DFT results

1. the aqueous equilibrium [Ag(C2H3N3)(H2O)2]⁺ ⇌ [Ag(C2H2N3)(H2O)] + H2O + H⁺, ligand, in any protonation state: 1,2,4-triazole: r2SCAN-D4/SMD//B3LYP-D4 with no outer waters and a literature proton hydration energy (remark: the same calculation in ωB97M-V/SMD missed its lab check; the method's mean absolute error on like measurements is 4.0 log units) pKa (25 °C) 7.5
2. the reaction cyclo[CH(SiCl2)CHCHCHCH]* → (Cp)* + SiCl2* on Sc/Si-terminated ScSi(010) (axes c < a < b): harmonic transition-state theory on r2SCAN+rVV10//rev-vdW-DF2 (remark: the same calculation in rev-vdW-DF2 missed its lab check on barriers; the program warned about an electronic state; the saddle is mainly another motion than the bond's breaking; further bonds break past the saddle) log₁₀ of the forward rate constant kf (s⁻¹) at 200 °C 7.8, log₁₀ of the forward rate constant kf (s⁻¹) at 300 °C 8.6, log₁₀ of the forward rate constant kf (s⁻¹) at 400 °C 9.1
3. La7Ir3 (space group P63mc), r2SCAN structure: r2SCAN + Boltzmann transport with a constant mean free path (remark: this method missed its lab check) Hall carrier concentration nH at 295 K (from the magnitude of the mean RH) 1.32 ×10²² cm⁻³, ratio of Hall mobility to mean free path (in nm) at 295 K 1.68 cm² V⁻¹ s⁻¹
4. CHCNH₂ adsorbed on NiSi(111) exposing both Ni and Si atoms: detailed balance with unit sticking on r2SCAN+rVV10//rev-vdW-DF2 (remark: the same calculation in rev-vdW-DF2 missed its lab check on binding energies) log10 of the desorption rate constant in s⁻¹ at 200 °C -18.5, log10 of the desorption rate constant in s⁻¹ at 300 °C -12.1, log10 of the desorption rate constant in s⁻¹ at 400 °C -7.6